Computed values

With r2SCAN+rVV10, we obtain for Ag2MgSiTe4 in I-4, tetragonal a modulus of elasticity in shear of 14 GPa and an elastic modulus (E) of 37 GPa.
Calculations on Lu2ZrS5 in C2/c with r2SCAN+rVV10 yield a calculated energy band gap of 1.68 eV.
Calculations on delafossite CuRhO2 (gap: HSE06, wavelength: 365, period: 100, width: 30, height: 150) with r2SCAN with the gap of HSE06, with independent particles yield a film n at 365 nm of 3.84 and an imaginary refractive index k of the film at 365 nm of 0.80.
With r2SCAN, we obtain for Lu3HfPt4Sn4 in P-43m, cubic a density ρ of 11.94 g/cm³, an energy above the convex hull of competing phases of 13 meV atom⁻¹, a cohesive energy per atom of 5.70 eV/atom and a total DOS at the Fermi energy of 0.66 per eV per atom.
Calculations on Ti5N4 in I4/m with r2SCAN yield a mean atomic volume of 10.5 Å3/atom.
With r2SCAN+U, we obtain for copper(II) molybdate (CuMoO4) in C2/m, monoclinic a site magnetic moment (max.) of 0.74 μB, a magnetic polarization J of 0.00 T and a min(E_non-FM) − EFM of -4 meV per magnetic atom.
Calculations on Pb3Mg2GeV2O12 in I41/acd, tetragonal with r2SCAN+U yield a mean atomic volume of 13.2 Å3/atom.
Calculations on ordered Sn0.5Ge0.5Te in R3m, rhombohedral (temperature: 600, bands: hse06, carriers: holes, doping: 19) with perturbation theory (r2SCAN) yield a clamped-ion permittivity ε∞ used for AMSET transport calculations of 39.2.
Calculations on CuAlSi2As4 in Pc with r2SCAN yield a net spin moment of 0.00 μB per atom.
Calculations on Sr5Ti2N6 in C2/c, monoclinic with HSE06 yield a maximum directional lattice thermal conductivity κ_lat at T = 300 K (BTE with HSE06 force constants) of 1.95 W m-1 K-1.
Calculations on LaAgO2 in R-3m, rhombohedral with r2SCAN yield a r2SCAN Boltzmann-transport lattice thermal conductivity κl along the best-conducting direction at 300 K of 9.24 W m-1 K-1.
Calculations on Ba3Sr2Co2N4 in P21/c (temperature: 300) with Boltzmann equation in r2SCAN (remark: without scattering by spins) yield an average κL at 300 K (BTE, r2SCAN) of 0.81 W m-1 K-1, a minimum principal component of κph(300 K) from the BTE at the r²SCAN level of 0.71 W m-1 K-1 and an anisotropy factor κ_lat(max)/κ_lat(min) at T = 300 K from the BTE with the r2SCAN meta-GGA of 1.33.
Calculations on the (102) surface of Rb2PrSbSe4 in P21/m, monoclinic with r2SCAN+rVV10 yield a surface formation energy of 0.39 J/m².
Calculations on the (331) surface of ordered Hf0.5Zr0.5Os in Fm-3m, cubic with r2SCAN yield a work function φ of 3.92 eV.
Calculations on PNOF6 in P1, triclinic with a learned potential, on a structure that the potential relaxed and DFT didn't yield a volume after relaxation with a machine-learning interatomic potential instead of DFT of 11.78 Å3/atom, a MLFF formation energy E_form of the MLFF-optimised structure without DFT re-optimisation of -2.143 eV/atom and a ML-potential decomposition energy (negative if stable, structure relaxed by the potential and not by DFT) of -85 meV atom⁻¹.
Calculations on the (1-11) surface of HgTi2O5 in P-1, triclinic with r2SCAN yield a surface formation energy of 0.43 J/m².
Calculations on ordered Sn0.5Si0.5F3 in R-3m, rhombohedral with HSE06 yield a calculated energy band gap of 6.42 eV.
Calculations on CoGaV3Se8 in R3m, rhombohedral with Boltzmann equation in r2SCAN yield a proportion of κL due to wave-like phonon tunnelling at 300 K (Boltzmann equation, r2SCAN) of 1.91 % and a mean fractional phonon linewidth at T = 300 K from r²SCAN Boltzmann transport calculations of 1.15 %.
Calculations on Na2YScSe4 in R-3m, rhombohedral with r2SCAN with the gap of HSE06, with independent particles yield an imaginary refractive index k of the film at 193 nm of 1.48 and a film n at 193 nm of 2.35.
With r2SCANh, we obtain for Rb2CuAl3Te6 in C2/c, monoclinic a net spin moment of 0.00 μB per atom.
Calculations on GdBiV2O8 in I-4m2, tetragonal with r2SCAN yield a density ρ of 5.88 g/cm³, an energy above the convex hull of competing phases of 2 meV atom⁻¹ and a cohesive energy per atom of 5.88 eV/atom.
Calculations on the (001) surface of NiWO(PO4)2 in Pnma, orthorhombic with r2SCAN+U yield a surface formation energy of 0.53 J/m².
Calculations on the (100) surface of SrBi4Ta2O11Te in Pmc21, orthorhombic with r2SCAN (remark: may be polar) yield a surface formation energy of 1.13 J/m².
With HSE06, we obtain for KNaAl2Sb8 in Pm, monoclinic a calculated energy band gap of 0.48 eV.